Simulation summary

HISS run on nitrogen incorporated in place of oxygen in an amorphous In-Ga-O network (In-to-Ga ratio of 3 to 1), at an O site originally bonded to Ga at 1.91 Å, In at 2.20 Å, In at 2.21 Å, In at 2.33 Å (remark: a learned potential made the glass; not checked against measurements, and a related check on crystals missed; a single hole may be bound too weakly; one site in one model) finished: effective two-electron correlation energy (U_eff) = -1.49 eV
HISS run on interstitial O2 molecule in a-InGaZnO of composition In:Ga:Zn = 2:1:2, at a site beside a void where it rests at charge 0 as a triplet O2 molecule, with O bonded to Zn at 2.35 Å, and O bonded to In at 2.56 Å (remark: a learned potential made the glass; not checked against measurements, and a related check on crystals missed; one site in one model) finished: effective two-electron correlation energy (U_eff) = 0.15 eV
DFT-r2SCAN run on O-vacancy defect near the interface of an amorphous SiO2 film on amorphous InGaZnO4 (model #2), 0.5 Å into the amorphous SiO2 from interface 2, at a site bonded to 1 Si + 2 Zn (remark: one site in one model; includes a wider rearrangement of the stack; not converged with the cell's size; the same calculation in HSE06 missed its lab check) finished: spacing of the (q/q−1) and (q+1/q) charge transition levels, U_eff = ε(q/q−1) − ε(q+1/q), at q = +1 = -0.95 eV
TASK run on oxygen vacancy (V_O) in the vicinity of the Si4O5N2/Si(001) interface, 1.3 Å into the amorphous Si4O5N2 from interface 2, at a site bonded to 2 Si (remark: one site in one model; the same calculation in HSE06 missed its lab check) finished: spacing of the (q/q−1) and (q+1/q) charge transition levels, U_eff = ε(q/q−1) − ε(q+1/q), at q = +1 = -1.59 eV
DFT-HSE06 run on O vacancy near the interface between monoclinic HfO2(001) and amorphous SiO2, HfO2 on top, 0.5 Å into the monoclinic HfO2 from interface 2, at a site bonded to 2 Hf + 1 Si (remark: one site in one model; this method missed its lab check) finished: spacing of the (q/q−1) and (q+1/q) charge transition levels, U_eff = ε(q/q−1) − ε(q+1/q), at q = -1 = 0.55 eV
DFT-HSE06 run on near-interface V_As at the cation-terminated In0.5Ga0.5As(001)/Al2O3 interface, 1.9 Å into the In0.5Ga0.5As from interface 2, the lower cation-terminated (001) face of In0.5Ga0.5As against Al2O3, at a site bonded to 2 Ga + 2 In (remark: one site in one model; the defect moves or rebonds away from this site; includes a wider rearrangement of the stack; this method missed its lab check) finished: spacing of the (q/q−1) and (q+1/q) charge transition levels, U_eff = ε(q/q−1) − ε(q+1/q), at q = -2 = -0.85 eV
HSE06 (relaxed in HSE06) run on N on O's site in amorphous InGaZnO4 of low density (5.24 g/cm³), at an O site originally bonded to Zn at 2.02 Å, Zn at 2.04 Å, In at 2.22 Å, In at 2.23 Å (remark: a learned potential made the glass; not checked against measurements, and a related check on crystals missed; one site in one model; includes a lasting rearrangement of the glass) finished: effective two-electron correlation energy (U_eff) = -0.35 eV
HSE06 (relaxed in HSE06) run on interstitial O2 molecule in a-InGaZnO of composition In:Ga:Zn = 3:2:1, at a site beside a void where it rests at charge 0 as a triplet O2 molecule, with O bonded to no metal, and O bonded to no metal (remark: a learned potential made the glass; not checked against measurements, and a related check on crystals missed; one site in one model) finished: effective two-electron correlation energy (U_eff) = 0.22 eV